First-principles data

formula; symmetry; system; expt.; method; remark; computed energy gap [eV]
zinc-blende InP; F-43m; +0.75% biaxial strain in the (111) plane; unstrained InP (cubic (-43m), F-43m): band gap = 1.35 eV; DFT (PBEsol); -; 0.5
YNiSb; F-43m; at p = 1 GPa; -; GW (G₀W₀@PBE); -; 0.9
rock salt strontium selenide; Fm-3m; -; optical gap = 3.73 eV (NaCl type, 300 K, absorption edge); MS2; -; 2.6
low quartz (silica); -; +1.5% equibiaxial strain in (0001); unstrained SiO2 (quartz, P3121): band gap = 9.0 eV (approximate); GW (G₀W₀@PBE); -; 8.8
InAl2PAs2; I-4m2; -; -; GW (G₀W₀@PBE); -; 1.9
CdZnO2; I4_1/amd; constrained to the MgZnO2 lattice; -; DFT (PBEsol); -; 0.2
vanadium trialuminide; I4/mmm; constrained to the AgAl3 lattice; -; DFT (PBEsol); -; 0.0
rock salt lithium chloride; Fm-3m; -; band gap = 9.5 eV (approximate, exciton absorption not clearly separated, optical absorption); HSE06@PBE; -; 7.9
BAlP2; P-4m2; -; -; GW (G₀W₀@PBE); -; 1.3
LiI; Pm-3m; -; LiI (NaCl structure, Fm-3m): band gap = 6.1 eV; DFT-LDA; -; 2.0
CaAlSiH; P3m1; -; -; DFT-LDA; doubtful: the gap is so narrow that the bands may be crossed or inverted; 0.1
antifluorite magnesium stannide; Fm-3m; -1.5% equibiaxial strain in (001); unstrained Mg2Sn (C1, Fm-3m): band gap = 0.33 eV; DFT (PBEsol); -; 0.0